First-principles data

Crystal	Space group	Functional	Result
GaPd$_9$Mn$_2$	No. 123	DFT (r2SCAN)	bare plasma frequency ω$_{pl}$ 4.17 eV; v$_F$,rms 3.51 ×10⁵ m/s; λ × ρ$_0$ 12.0 ×10⁻¹⁶ Ω m²; lowest Drude plasma frequency 3.70 eV; Drude plasma energy (maximum over directions) 4.38 eV; ρ$_{0λ}$ along the best axis 11.0 ×10⁻¹⁶ Ω m²
Pd2Au2Zn	C2/m	DFT (r2SCAN)	bare plasma frequency ω$_{pl}$ 6.12 eV; v$_F$,rms 8.64 ×10⁵ m/s; λ × ρ$_0$ 11.7 ×10⁻¹⁶ Ω m²; lowest Drude plasma frequency 5.42 eV; Drude plasma energy (maximum over directions) 6.83 eV; ρ$_{0λ}$ along the best axis 9.61 ×10⁻¹⁶ Ω m²
Co$_2$AgTe$_4$	No. 227	DFT (r2SCAN)	bare plasma frequency ω$_{pl}$ 2.99 eV; v$_F$,rms 4.95 ×10⁵ m/s; λ × ρ$_0$ 27.9 ×10⁻¹⁶ Ω m²
Ga$_4$Rh$_5$Nb	No. 123	DFT (r2SCAN)	bare plasma frequency ω$_{pl}$ 4.45 eV; v$_F$,rms 5.68 ×10⁵ m/s; λ × ρ$_0$ 16.3 ×10⁻¹⁶ Ω m²; lowest Drude plasma frequency 3.96 eV; Drude plasma energy (maximum over directions) 4.67 eV; ρ$_{0λ}$ along the best axis 14.8 ×10⁻¹⁶ Ω m²